We ran r²SCAN+rVV10 on chalcopyrite AgGaSe2 and found that its density of states effective mass for electrons is 0.10 m_e, its N_c at room temperature is 8.2e+17 cm^-3, its ΔE to next CB is 1.76 eV, its effective mass of a hole (m*_h) is 0.55 m_e, its density of states effective mass of holes is 0.64 m_e and its effective density of states in the valence band at room temperature is 1.3e+19 cm^-3.

We ran r2SCAN on cubic TiIrPdCu in F-43m, no. 216 and found that its Drude plasma energy ħΩ_p is 3.29 eV, its rms band velocity at the Fermi level is 4.75 ×10⁵ m/s and its electrical resistivity times electron MFP is 22.8 ×10⁻¹⁶ Ω m².

When tetragonal Sc5Ni2Te in I4/mcm, no. 140 is calculated with r2SCAN, the 3d-projected electron count per Sc site in the occupied bands is 1.9, the E_F-referenced center of mass of the occupied Sc 3d partial DOS is -1.67 eV, the 3d-projected electron count per Ni site in the occupied bands is 8.8, the E_F-referenced center of mass of the occupied Ni 3d partial DOS is -2.28 eV, the 5s-projected electron count per Te site in the occupied bands is 1.7 and the E_F-referenced center of mass of the occupied Te 5s partial DOS is -12.89 eV.

When orthorhombic Sr3IrGa in Pmmn, no. 59 is calculated with r2SCAN, the imaginary part of the interband dielectric function at 3 eV is 8.9 and the imaginary part of the interband dielectric function at 5 eV is 2.8.

We ran r2SCAN on rhombohedral Y4GeS3 in R-3m, no. 166 and found that its absorption cross section per particle volume (C_abs/V) for a small sphere immersed in water, 400 to 700 nm is 27 μm²/μm³ and its absorption cross section per particle volume (C_abs/V) for a small sphere immersed in water, 700 to 1350 nm is 13 μm²/μm³.

We ran r²SCAN+SOC on trigonal Cs2LiAlCl6 in P-3m1, no. 164 and found that its valence-band spin splitting Δ_v is 0.00 meV, its valence-band spin-splitting coefficient α is 0.00 eV Å, its spin splitting of the conduction band is 0.00 meV and its linear spin-splitting coefficient of the conduction band is 0.00 eV Å.

When triclinic Sr3LaMn2Ti2O12 in P1, no. 1 is calculated with HSE06, the size of the largest magnetic moment inside any manganese atomic sphere is 3.20 μB.

When orthorhombic Ba2EuCu3O7 in Pmmm, no. 47 is calculated with r2SCAN, the Drude plasma energy ħΩ_p is 1.97 eV, the rms band velocity at the Fermi level is 2.96 ×10⁵ m/s, the electrical resistivity times electron MFP is 40.2 ×10⁻¹⁶ Ω m², the smallest principal plasma frequency is 0.36 eV, the maximum plasma frequency is 2.99 eV and the resistivity scaling figure of merit ρλ for the best axis is 18.9 ×10⁻¹⁶ Ω m².

We ran r2SCAN on monoclinic Sr4Pd2Cu in Cm, no. 8 and found that its avg. Bader charge (Sr) is 1.17 e, its avg. Bader charge (Pd) is -1.68 e and its avg. Bader charge (Cu) is -1.33 e.

We ran r2SCAN on orthorhombic SiO2 in Ama2, no. 40 and found that its m_h* (∥ a) is 3.1 m_e, its effective mass of holes in the c direction is 5.8 m_e and its b-axis hole mass m_h,b is 8.5 m_e.

When orthorhombic Sc6Rh5Ag in Immm, no. 71 is calculated with r2SCAN (remark: metallic, and in good metals electrons carry most of the heat), the B/G is 3.37, the longitudinal sound velocity v_L is 5.14 km s⁻¹, the v_t is 2.37 km s⁻¹, the Debye sound velocity v_D is 2.67 km s⁻¹, the Debye temperature θ_D is 309 K and the amorphous limit of the lattice thermal conductivity is 0.83 W m-1 K-1.

We ran r2SCAN on monoclinic Li2Hg(HF2)F4 in C2/m, no. 12 and found that its average Bader volume per Li atom is 2.9 Å3, its average Bader volume per Hg atom is 16.4 Å3, its average Bader volume per H atom is 0.8 Å3 and its average Bader volume per F atom is 14.1 Å3.